{"formula": "(11-20) Hg3S2Te surface", "sg": "P3m1, no. 156", "case": "6.6 Å thick film", "xc": "HSE", "theoretical band gap Eg [eV]": 1.55}
{"formula": "Mg5Cd intermetallic", "sg": "C2/m, no. 12", "case": "(010) surface plane, 4.8 Å thick film", "xc": "GGA-PBE", "theoretical band gap Eg [eV]": 0.00}
{"formula": "(001) Na3SbS4 surface", "sg": "I-43m, no. 217", "case": "7.1 Å thick film", "xc": "r²SCAN", "theoretical band gap Eg [eV]": 2.70}
{"formula": "ScSbSeTe2", "sg": "R3m, no. 160", "case": "two-dimensional crystal, 1-layer-thick film", "xc": "vdW-DF-C09", "theoretical band gap Eg [eV]": 0.98}